We ran r2SCAN-D4//PBE0-D3(BJ) on the gas-phase reaction Mg(EtCp)2 + H2O → Mg(EtCp)(OH) + EtCpH (remark: not checked against measurements) and found that its reaction enthalpy at 298 K is 38.6 kJ/mol.
When a C atom (bonded to 2 H, C and Al; one of 3 alike) of intact adsorbed AlEt3 on (0001)-oriented β-Si$_3$N$_4$ with surface concentrations of 6.0 × 10¹⁴ NH$_2$/cm² and 6.0 × 10¹⁴ NH/cm² (coverage 0.67 per nm²) is calculated with r2SCAN ΔSCF on r2SCAN+rVV10 geometries (remark: its lab check passed, but had no case like this), the core-level C 1s binding energy (from the vacuum level of the adsorbate-free surface, calibrated to one measured line) is 286.98 eV.
When an O atom (bonded to 3 In and 1 Ga at 2.09 to 2.30 Å) in amorphous In-Ga-Zn-O (In:Ga:Zn = 4:1:1) (defect-free, quenched sample 1) is calculated with LAK on r2SCAN geometries (remark: such values missed their lab check; a learned potential made the glass; the sign means little, as η is near 1), the quadrupole coupling C_Q of ¹⁷O is 3.29 MHz.
We ran HSE06 hybrid DFT on the N_O defect in a-Ga-Zn-O (Ga/Zn = 1/2) (at an O site originally bonded to Ga at 1.86 Å, Ga at 1.87 Å, Zn at 2.00 Å) (remark: a learned potential made the glass; not checked against measurements, and a related check on crystals missed; one site in one model) and found that its transition level above valence band (+1/-1) is 1.60 eV.